Simulation summary

* hexagonal CuS, point defect Cu_S^× (5-fold site), Cu-rich case, periodic cell with 36 atoms: WC (remark: doubtful: it includes the strain energy of another functional's geometry) formation energy E_f 3.41 eV
* trigonal ordered W0.5Mo0.5S1.5Te0.5 [#156], point defect Te_Mo^×, pure-element reservoirs, 24-atom supercell: DFT-LDA (remark: doubtful: it includes the strain energy of another functional's geometry) formation energy E_f 4.81 eV
* monoclinic ordered Hg0.4Zn0.6S [#8], point defect V_Hg^× (site 1 of 2), pure-element reservoirs, 30-atom supercell: PET-OMAD-S (machine-learned potential) formation energy E_f 1.98 eV
* trigonal Ga2AlN3 [#156], point defect V_Al^× (site 1 of 2), pure-element reservoirs, 36-atom supercell: DFT (PBE) formation energy E_f 8.70 eV
* BaSi2 [P6/mmm], neutral Si interstitial, 36-atom cell, Ba-rich: DFT (PBE) (remark: doubtful: it includes the strain energy of another functional's geometry) formation energy E_f 4.49 eV
* wurtzite ZnS [#186], point defect V_S^×, S-rich case, periodic cell with 36 atoms: DFT (PBE) formation energy E_f 3.63 eV
* cubic Ta7W [#229], point defect V_W^×, Ta-rich case, periodic cell with 32 atoms: DFT (PBEsol) (remark: doubtful: it includes the strain energy of another functional's geometry) formation energy E_f 3.85 eV
* tetragonal YSi2TaO8 [#119], point defect V_Si^× (site 1 of 2), pure-element reservoirs, 36-atom supercell: SevenNet-l3i5 (machine-learned potential) (remark: doubtful) formation energy E_f 13.10 eV